Simulation summary

| crystal | symmetry | method | result |
|---|---|---|---|
| Ba2Pd4PtBi3 | P-4m2 | r²SCAN+rVV10 | imaginary dielectric function ε_2 (interband only) at 0.5 eV 71; imaginary dielectric function ε_2 (interband only) at 0.75 eV 38; imaginary dielectric function ε_2 (interband only) at 1 eV 15; imaginary dielectric function ε_2 (interband only) at 1.25 eV 15; imaginary dielectric function ε_2 (interband only) at 1.5 eV 15; imaginary dielectric function ε_2 (interband only) at 2 eV 14 |
| NbMn4Al | F-43m | r2SCAN | imaginary dielectric function ε_2 (interband only) at 0.5 eV 81; imaginary dielectric function ε_2 (interband only) at 0.75 eV 52; imaginary dielectric function ε_2 (interband only) at 1 eV 47; imaginary dielectric function ε_2 (interband only) at 1.25 eV 50; imaginary dielectric function ε_2 (interband only) at 1.5 eV 42; imaginary dielectric function ε_2 (interband only) at 2 eV 32 |
| Hf2Ni4GaAl | P-3m1 | r2SCAN | imaginary dielectric function ε_2 (interband only) at 0.5 eV 21; imaginary dielectric function ε_2 (interband only) at 0.75 eV 27; imaginary dielectric function ε_2 (interband only) at 1 eV 27; imaginary dielectric function ε_2 (interband only) at 1.25 eV 20; imaginary dielectric function ε_2 (interband only) at 1.5 eV 17; imaginary dielectric function ε_2 (interband only) at 2 eV 11 |
| La2IrPd3Ge4 | P-4m2 | r2SCAN | imaginary dielectric function ε_2 (interband only) at 0.5 eV 65; imaginary dielectric function ε_2 (interband only) at 0.75 eV 50; imaginary dielectric function ε_2 (interband only) at 1 eV 28; imaginary dielectric function ε_2 (interband only) at 1.25 eV 22; imaginary dielectric function ε_2 (interband only) at 1.5 eV 18; imaginary dielectric function ε_2 (interband only) at 2 eV 14 |
| SrCuZnAl | R3m | r2SCAN | imaginary dielectric function ε_2 (interband only) at 0.5 eV 50; imaginary dielectric function ε_2 (interband only) at 0.75 eV 15; imaginary dielectric function ε_2 (interband only) at 1 eV 21; imaginary dielectric function ε_2 (interband only) at 1.25 eV 19; imaginary dielectric function ε_2 (interband only) at 1.5 eV 15; imaginary dielectric function ε_2 (interband only) at 2 eV 7.8 |
| In2AsSe | R-3m | r2SCAN | imaginary dielectric function ε_2 (interband only) at 0.5 eV 20; imaginary dielectric function ε_2 (interband only) at 0.75 eV 7.2; imaginary dielectric function ε_2 (interband only) at 1 eV 3.4; imaginary dielectric function ε_2 (interband only) at 1.25 eV 3.1; imaginary dielectric function ε_2 (interband only) at 1.5 eV 3.6; imaginary dielectric function ε_2 (interband only) at 2 eV 5.8 |
| HfIr2Au | P4/mmm | r2SCAN | imaginary dielectric function ε_2 (interband only) at 3 eV 31; imaginary dielectric function ε_2 (interband only) at 5 eV 12 |
| MgAg2In | Fm-3m | r2SCAN | imaginary dielectric function ε_2 (interband only) at 3 eV 11; imaginary dielectric function ε_2 (interband only) at 5 eV 1.7 |
| BiInSbO6 | P42nm | r2SCAN | imaginary dielectric function ε_2 (interband only) at 3 eV 1.4; imaginary dielectric function ε_2 (interband only) at 5 eV 1.7 |
| ordered Sr0.5Ca0.5La | R3m | r2SCAN | imaginary dielectric function ε_2 (interband only) at 0.5 eV 54; imaginary dielectric function ε_2 (interband only) at 0.75 eV 41; imaginary dielectric function ε_2 (interband only) at 1 eV 32; imaginary dielectric function ε_2 (interband only) at 1.25 eV 24; imaginary dielectric function ε_2 (interband only) at 1.5 eV 24; imaginary dielectric function ε_2 (interband only) at 2 eV 15 |
| LaSbTe | I4/mmm | r²SCAN+rVV10 | imaginary dielectric function ε_2 (interband only) at 0.5 eV 4.0; imaginary dielectric function ε_2 (interband only) at 0.75 eV 7.4; imaginary dielectric function ε_2 (interband only) at 1 eV 12; imaginary dielectric function ε_2 (interband only) at 1.25 eV 6.9; imaginary dielectric function ε_2 (interband only) at 1.5 eV 5.6; imaginary dielectric function ε_2 (interband only) at 2 eV 3.7 |
| CaCu6Ge2 | P4/mmm | r2SCAN | imaginary dielectric function ε_2 (interband only) at 0.5 eV 41; imaginary dielectric function ε_2 (interband only) at 0.75 eV 52; imaginary dielectric function ε_2 (interband only) at 1 eV 37; imaginary dielectric function ε_2 (interband only) at 1.25 eV 27; imaginary dielectric function ε_2 (interband only) at 1.5 eV 17; imaginary dielectric function ε_2 (interband only) at 2 eV 14 |
| TlBa5I4 | I4/m | r²SCAN+rVV10 | imaginary dielectric function ε_2 (interband only) at 0.5 eV 25; imaginary dielectric function ε_2 (interband only) at 0.75 eV 17; imaginary dielectric function ε_2 (interband only) at 1 eV 13; imaginary dielectric function ε_2 (interband only) at 1.25 eV 9.2; imaginary dielectric function ε_2 (interband only) at 1.5 eV 6.7; imaginary dielectric function ε_2 (interband only) at 2 eV 5.3 |
| Ni3CuC | Pm-3m | r2SCAN | imaginary dielectric function ε_2 (interband only) at 3 eV 6.3; imaginary dielectric function ε_2 (interband only) at 5 eV 5.5 |
| La6IrGa2 | Amm2 | r2SCAN | imaginary dielectric function ε_2 (interband only) at 3 eV 12; imaginary dielectric function ε_2 (interband only) at 5 eV 6.7 |
| CuCoSe6 | P-1 | r2SCAN | imaginary dielectric function ε_2 (interband only) at 3 eV 12; imaginary dielectric function ε_2 (interband only) at 5 eV 5.3 |